Crystal	Symmetry	Case	Functional	Remark	Vacuum work function [eV]	measured
Ge3C(10-10)	P63mc	15.6 Å thick layer	DFT (PBEsol)	-	4.74	-
ordered Zr0.75Hf0.25Se2	-	Br_Se (site 2 of 6) in a sheet, 1/24 substitution	DFT (LDA)	doubtful	5.05	-
ordered W0.5Mo0.5Te2	Pm	two-dimensional (2D) nanosheet, 1L	DFT (PBE)	-	4.42	-
rock-salt HfN	Fm-3m	(001) surface, 11.4 Å film	DFT (r2SCAN)	-	2.15	HfN (Fm-3m): work function = 3.7 eV